1. orthorhombic Sr2Si, V_Si: r2SCAN with HSE06 band edges (remark: further charges may be stable) zero-phonon energy for hole capture at a centre of charge +1 0.61 eV, Franck-Condon shift d_FC for capture of a hole by a center of charge +1 0.15 eV, average phonon energy for hole capture in charge state +1 19 meV, Huang–Rhys factor S (lower bound, hole capture, q = +1) 8.0, classical energy barrier for hole capture by multiphonon emission at charge +1 0.35 eV, peak emission energy E_em for hole capture at charge +1 (if radiative) 0.46 eV
2. Li4InAsO6 (C2), Cr_Li, Wyckoff position 2a (0, 0.67, 0): r2SCAN with HSE06 band edges zero-phonon energy for hole capture at a centre of charge +1 3.32 eV, Franck-Condon shift d_FC for capture of a hole by a center of charge +1 1.29 eV, average phonon energy for hole capture in charge state +1 66 meV, Huang–Rhys factor S (lower bound, hole capture, q = +1) 19.7, classical energy barrier for hole capture by multiphonon emission at charge +1 0.79 eV, peak emission energy E_em for hole capture at charge +1 (if radiative) 2.02 eV
3. K2AgSb3O9 (Pn-3), V_Ag: r2SCAN with HSE06 band edges (remark: further charges may be stable) ZPL energy for electron capture by the 0 charge state 1.70 eV, reorganization energy for electron capture by the q = 0 defect 0.94 eV, ⟨ħω⟩ (e⁻ capture, initial q = 0) 53 meV, lower-bound Huang-Rhys factor for capture of an electron by the defect with charge 0 17.8, classical barrier for electron capture by multiphonon emission at a center of charge 0 0.15 eV, emission peak energy for radiative electron capture in charge state 0 0.76 eV
4. Bi2S6O21 (P-1), N_O, 2i position, fractional coordinates 0.26, 0.72, 0.44: HSE06 ZPL energy for electron capture by the 0 charge state 4.05 eV, reorganization energy for electron capture by the q = 0 defect 1.67 eV, ⟨ħω⟩ (e⁻ capture, initial q = 0) 92 meV, classical barrier for electron capture by multiphonon emission at a center of charge 0 0.85 eV, emission peak energy for radiative electron capture in charge state 0 2.38 eV, emission linewidth at 300 K for electron capture by the 0 charge state 0.95 eV